Q: What does r²SCAN give for an O atom (of a hydroxyl; neighbours Zn at 1.94 Å (which has 4 O), Zn at 2.11 Å (4 O); H at 0.974 Å; 0.97 Å from the defect) at interstitial H (charge -1; as a hydroxyl; nearest metals Zn at 2.4 Å, Ga at 2.6 Å, Zn at 2.6 Å, Ga at 2.6 Å and Zn at 3.0 Å) in gallium zinc oxide (amorphous, 1 Ga per 2 Zn) (remark: such values missed their lab check; a learned potential made the glass; metals trap two of the electrons, and in HSE06 such forms are almost never as stable as charge +1; the sign means little, as η is near 1)?
A: The ¹⁷O quadrupole coupling C_Q (eQV_zz/h) is 5.53 MHz and the EFG tensor asymmetry is 0.89.

Q: What does HSE06 ΔSCF on r2SCAN+rVV10 geometries give for a surface O atom (bonded to H and Zn, and to Sn of the adsorbate; 0.7 Å above the adsorbate-free surface's top heavy atom) beside the adsorbed product of the step O-H* + Sn(OMe)4 → O-Sn(OMe)3* + MeOH on hydroxylated (0001) slab of wurtzite ZnO (bridging OH: 5.6 nm⁻²) (θ = 0.92 nm⁻²) (remark: its lab check passed, but had no case like this; the slab has an unscreened polarization field; the slab's own field lowers the top's lines by roughly 0.2 eV against the substrate's; the product may have lower forms)?
A: The BE(O 1s) relative to E_vac of the surface prior to adsorption (single-line experimental calibration) is 535.27 eV and the O 1s relative binding energy (substrate line set to zero) is 2.16 eV.